Calculated properties

Calculations on HfMoN₂ (space group P3̄m1, No. 164) with DFT-PBE yield a density of states at the Fermi level of 0.244 states/eV per atom and an average Fermi velocity of 3.894 10⁵ m/s. With DFT-PBE, we obtain for AuBi₄ (space group P4/nbm, No. 125) (constrained to the PtBi₄ lattice) a density of states at the Fermi level of 0.528 states/eV per atom. With r²SCAN+rVV10, we obtain for Bi₂HfSb₄Sr (space group P4/mmm, No. 123) (remark: doubtful: the k-mesh, or the interpolation on it, may be too coarse) a density of states at the Fermi level of 0.690 states/eV per atom. With DFT-r2SCAN, we obtain for ordered Ta₀.₅Nb₀.₅C (space group P6̄m2, No. 187) a density of states at the Fermi level of 0.768 states/eV per atom and an average Fermi velocity of 3.827 10⁵ m/s. With DFT-PBE, we obtain for tetragonal BaNi2As2 (space group I4/mmm) a density of states at the Fermi level of 0.771 states/eV per atom. Calculations on MgAl7 (space group R-3m) with DFT-r2SCAN yield a density of states at the Fermi level of 0.351 states/eV per atom. Calculations on MoO₅W (space group I4mm, No. 107) with DFT-PBE yield a density of states at the Fermi level of 0.410 states/eV per atom. With DFT-PBEsol, we obtain for EuPtAlGe2 (space group Imm2) a density of states at the Fermi level of 0.497 states/eV per atom, a spin polarisation of the electronic states near the Fermi level of 42.31 % and a highest spin moment of any atom of 6.666 Bohr magnetons. Calculations on CoRuV4 (space group P4/mmm) with DFT-r2SCAN yield a density of states at the Fermi level of 1.428 states/eV per atom. Calculations on NiSnTi₂ (space group Ama2, No. 40) with DFT-PBE yield a density of states at the Fermi level of 0.906 states/eV per atom. With WC, we obtain for AuC₂GaMn₆ (space group P4/mmm, No. 123) a density of states at the Fermi level of 0.944 states/eV per atom, a spin polarisation of the electronic states near the Fermi level of -16.87 % and a highest spin moment of any atom of 2.836 Bohr magnetons. With PBE+D3(BJ), we obtain for MoTaS2Se2 (space group P-6m2) a density of states at the Fermi level of 0.460 states/eV per atom. With DFT-PBEsol, we obtain for CuW₃ (space group Fm3̄m, No. 225) a density of states at the Fermi level of 1.144 states/eV per atom. With DFT (LDA), we obtain for Fe₃InIr₄ (space group Pmmm, No. 47) a density of states at the Fermi level of 1.406 states/eV per atom, a spin polarisation of the electronic states near the Fermi level of -24.94 % and a highest spin moment of any atom of 2.903 Bohr magnetons. Calculations on AsMn₃Ni₃P₂ (space group P6̄2m, No. 189) with DFT-r2SCAN (remark: not the ground state) yield a density of states at the Fermi level of 0.529 states/eV per atom, a spin polarisation of the electronic states near the Fermi level of 5.80 % and a highest spin moment of any atom of 3.449 Bohr magnetons. In the lab, O3RuSr (perovskite, Pnma) shows an ordered moment of 1.4 μB (for Ru, neutron diffraction). Calculations on cubic perovskite O₃RuSr with DFT-r2SCAN yield a density of states at the Fermi level of 0.224 states/eV per atom, a spin polarisation of the electronic states near the Fermi level of -65.75 % and a highest spin moment of any atom of 1.165 Bohr magnetons.